CaMgS2 [P4/mmm], +1.2% biaxial strain in the (001) plane by PET-MAD-S 1.6 (machine-learned potential) -> mean atomic volume 21.0 Å³/atom
Zn2InGa3O8 [R-3m] by PET-OMAD-S (machine-learned potential) -> mean atomic volume 11.0 Å³/atom
Cd<sub>3</sub>Lu<sub>2</sub>Y [P-3m1, no. 164] by PET-OMat-S (machine-learned potential) -> mean atomic volume 25.3 Å³/atom
Ru3Al5 [Cmm2] by PBEsol (remark: doubtful: it relaxed to a cell whose proportions differ from the given one's by over 8%) -> mean atomic volume 13.9 Å³/atom